First-principles data

optB88-vdW//r2SCAN+rVV10 gives the reaction [C2H3O2]* + Ru(C6H6)(chd) → [C2H3O2]Ru(C6H6)* + chd (Ru(C6H6)(chd) = (benzene)(1,3-cyclohexadiene)ruthenium) at a full inhibitor layer of acetic acid (bound by AcOH + OH* → C2H3O2* + H2O; 0.7 per nm²) on methyl-functionalized amorphous SiO₂ (model of SiOCH) with 2.8 Si-CH₃/nm² and 1.4 OH/nm² (slab cell with a surface area of 1.45 nm²) (remark: not checked against measurements; one patch of a glass that a learned potential made; the separated products may be too high; the slab may have a lower form) a ΔE, separated reactants → separated products of 2.89 eV.
RPBE//rev-vdW-DF2 predicts that the reaction Mo((CH3)3CNH)(NH)* → Mo((CH3)3CNH2)N* on Mo/N-terminated β-Mo2N(001) (remark: this method puts whole depositions too far uphill) has a reaction energy with each species adsorbed separately of 0.29 eV.
RPBE//rev-vdW-DF2 gives ligand dissociation over Al-terminated RuAl(100) (*Ru(CH₃C(CH₂)C(CH₂)CH₂) → *Ru + *CH₃C(CH₂)C(CH₂)CH₂) (remark: this method puts whole depositions too far uphill) a reaction energy with each species adsorbed separately of 0.50 eV.
RPBE//r2SCAN+rVV10 predicts that the reaction Ti(NMe2)4 → Ti(NMe2)3* + NMe2* (Ti(NMe2)4 = tetrakis(dimethylamido)titanium) on clean (0001) surface of cobalt (slab cell with a surface area of 0.84 nm²) (remark: not checked against measurements) has a ΔE_rxn (separated reactants → adsorbed products) of 1.33 eV.
rev-vdW-DF2 predicts that Ta(HBr)(NH)Br₃* dissociation into Ta(NH)Br₃* + HBr* on the nitrogen-terminated (10-11) surface of ε-TaN (remark: this method puts whole depositions too far uphill) has a reaction energy with each species adsorbed separately of -1.04 eV.
r2SCAN+rVV10 predicts that the reaction Si-CH3 + HCl → Si-Cl + CH4 of one molecule with one Si-CH3 bond in amorphous organosilicate dielectric (SiCOH) averaging 0.33 methyl groups per silicon atom (simulated as Si₃₀C₁₀O₅₅H₃₀) (one typical bond, r = 1.83 Å, θ(Si–C–X) = 109°/111°/112°, nearest neighbors of attacked Si: 3 O and 1 C, of leaving C: 3 H and 1 Si) (remark: this method missed its lab check on reaction energies; the glass is a bond-switching model) has an E_products − E_reactants (free molecule and empty glass as reactants, byproduct removed to the gas phase) of -1.01 eV.
r2SCAN+rVV10 gives the reaction RuO4 → RuO3* + O* at a full inhibitor layer of 1,3-dimethylimidazol-2-ylidene (bound by IMe → C5H7N2* + ½ H2; 3.4 per nm²) on clean (100)-oriented TiN surface (slab cell with a surface area of 1.78 nm²) (remark: not checked against measurements; its electronic state is in doubt; other bonds change too) a ΔE_rxn (separated reactants → adsorbed products) of -6.31 eV.
HSE06-D3(BJ)//r2SCAN+rVV10 with a ωB97M-V cluster correction gives the etch step (*Si)2SiF2 + HF(g) → (*Si)SiF3 + *SiH (HF breaking the Si-Si back bond; once the site has reacted with 1 F2) on Si(111), with one F on each top Si atom (1.15 nm² cell) (remark: not checked against measurements; an adsorbed atom starts beneath the surface; other bonds change too) an energy of reaction, separated reactants to product of -1.17 eV.